- P-on-Ge defect in atomic layer 3 (site 4, next to 3 Ge and 1 Si atoms) of the Si$_{0.5}$Ge$_{0.5}$/amorphous Ti$_{0.50}$(Si,Ge)0.50 junction, sample 4: r²SCAN ΔV on dopant incorporation -0.877 Å³, residual energy after dopant removal 9e-05 eV, magnitude of the residual volume change after removing the dopant 0.59 Å³
- substitutional Al on Si site 2 (2 Ge and 2 Si neighbors) in layer 2 of the a-Ti$_{0.50}$(Si,Ge)0.50/Si$_{0.5}$Ge$_{0.5}$ interface (sample 3): r²SCAN ΔV on dopant incorporation -4.57 Å³, residual energy after dopant removal 0.0018 eV, magnitude of the residual volume change after removing the dopant 0.69 Å³
- amorphous Ti$_{0.50}$Si$_{0.50}$ contact on Si (sample 7) with S in place of the Si atom at site 3 in the film (adjacent to 7 Ti and 1 Si): r²SCAN ΔV on dopant incorporation 0.0302 Å³, residual energy after dopant removal 0.0013 eV, magnitude of the residual volume change after removing the dopant 0.15 Å³
- amorphous Ti$_{0.50}$Si$_{0.50}$ contact on Si (sample 6) with Al in place of the Si atom at site 5 in the film (adjacent to 6 Ti and 2 Si): r²SCAN ΔV on dopant incorporation 0.816 Å³, residual energy after dopant removal 0.00060 eV, magnitude of the residual volume change after removing the dopant 0.16 Å³
- B for Si in plane 5 (site 1, with 4 Si as neighbours) at a contact of amorphous Ti0.50Si0.50 on Si, sample 13: r²SCAN ΔV on dopant incorporation -12.1 Å³, residual energy after dopant removal 0.0020 eV, magnitude of the residual volume change after removing the dopant 0.53 Å³
- amorphous Ti$_{0.62}$Si$_{0.38}$ contact on Si (sample 1) with As in place of the Si atom at site 9 in the film (adjacent to 7 Ti and 1 Si): r²SCAN ΔV on dopant incorporation 1.13 Å³, residual energy after dopant removal 0.00033 eV, magnitude of the residual volume change after removing the dopant 0.16 Å³